Computed values

cubic Zn₄SeS₃ [P-43m], Auᵢ, an ordered alloy
functional: DD-RSH-CAM
distance from the Au atom to its nearest neighbour, S (charge +1): 2.27 Å
distance from the Au atom to its nearest neighbour, Zn (charge -1): 2.42 Å